formula  symmetry  system  theory  remark  isotropic hyperfine constant a of ⁵⁵Mn [MHz]  dipolar part T of the ⁵⁵Mn hyperfine interaction (A∥ = a_iso + 2T) [MHz]
wurtzite gallium nitride  P63mc, No. 186  Mn_{Ga}–V_{N}, charge +2, spin 3/2, about Cs symmetry, nucleus: Mn with 3 N at 1.90 to 1.91 Å, part of the defect and with the most spin  PBEsol on HSE06 geometries  transition-metal guests' couplings missed their lab check; may be spin-contaminated; the orbital term is left out, and may be large  -8.01  -16.9